Computed values

- amorphous InGaZnO4 of low density (5.53 g/cm³), Ga atom (bonded to 4 O; 3.66 Å from the defect) (the lower in coupling of 2 such) at an O vacancy holding one H (charge +1; as H on metal; the missing O was bonded to 3 Ga and 1 Zn; nearest metals Ga at 2.1 Å, Zn at 2.2 Å, Ga at 2.4 Å, Ga at 2.5 Å and Ga at 3.1 Å): r2SCAN (remark: such values missed their lab check; a learned potential made the glass; the structure isn't a minimum in HSE06) ⁷¹Ga quadrupolar coupling constant C_Q -27.3 MHz, asymmetry parameter η of the electric field gradient tensor 0.32
- amorphous In-Ga-Zn oxide (In:Ga:Zn = 1:3:2), Ga atom (bonded to 5 O at 1.85 to 2.19 Å), defect-free, quenched sample 1: r2SCAN (remark: such values missed their lab check; a learned potential made the glass) ⁷¹Ga quadrupolar coupling constant C_Q -14.5 MHz, asymmetry parameter η of the electric field gradient tensor 0.55
- Ga2O3 in the amorphous state, Ga atom (bonded to 4 O; 2.48 Å from the defect) at interstitial H (charge +1; as a hydroxyl; nearest metals Ga at 2.5 Å, Ga at 2.6 Å, Ga at 2.9 Å, Ga at 3.0 Å and Ga at 3.3 Å): LAK on r²SCAN geometries (remark: such values missed their lab check; a learned potential made the glass) ⁷¹Ga quadrupolar coupling constant C_Q 21.8 MHz